Calculated properties

crystal	system	method	remark	O 1s core ionization energy (relative to the vacuum level of the surface with no adsorbate, calibrated using one experimental peak) [eV]	ΔBE(O 1s) vs. the substrate peak [eV]
silanol-terminated SiO2 (α-cristobalite, (101) face) with 4.9 single ≡Si–OH sites per nm²	surface O atom (bonded to H and Si, and to Sc of the adsorbate; 0.2 Å above the adsorbate-free surface's top heavy atom) beside intact adsorbed ScCp3, coverage 0.61 per nm²	HSE06 ΔSCF on r²SCAN+rVV10 geometries	its lab check passed, but had no case like this; partly dissociated, with a bond stretched by over 18%	538.93	0.98
amorphous HfO2 surface with OH at an areal density of 6.7 nm⁻²	surface O atom (bonded to 3 Hf, and to Cl of the adsorbate; 2.5 Å below the adsorbate-free surface's top heavy atom) beside intact adsorbed ClF3, coverage 0.84 per nm²	HSE06 ΔSCF on r²SCAN+rVV10 geometries	its lab check passed, but had no case like this; one small patch, and a learned potential made the glass; at best metastable, as a reacted form is lower	535.17	0.82